We ran harmonic transition-state theory on RPBE//rev-vdW-DF2 on the reaction HCOOH* → CHOH* + O* on Mo(110) precovered with 8.9 Cl per nm² (1.12 nm² cell) (remark: the layer rearranges into a higher form than its reference, and a lower one may exist) and found that its log10 of the rate constant of the forward reaction in s⁻¹ at 200 °C is -6.9, its log10 of the rate constant of the forward reaction in s⁻¹ at 300 °C is -3.9, its log10 of the rate constant of the forward reaction in s⁻¹ at 400 °C is -1.9 and its log10 of the reverse reaction rate per site in s⁻¹ at unit coverages and 300 °C is 5.1. We ran harmonic transition-state theory on r2SCAN+rVV10//rev-vdW-DF2 on the reaction RuCp2* + O* → Ru(cyclo[CCHCHCHCH])(Cp)* + OH* on Ru(10-15) (remark: the same calculation in rev-vdW-DF2 missed its lab check on barriers; a lower minimum lies just before the saddle) and found that its log10(k_f/s⁻¹) at 200 °C, per site at unit coverages is 2.8, its log10(k_f/s⁻¹) at 300 °C, per site at unit coverages is 4.6 and its log10(k_f/s⁻¹) at 400 °C, per site at unit coverages is 5.9.